γ-TaON, Ta 4f level, reference: tantalum, in space group 229 by r2SCAN meta-GGA → binding energy from the valence band top 23.56 eV, binding energy shift 1.96 eV, initial state part of the shift 0.57 eV, screening part of the shift 1.39 eV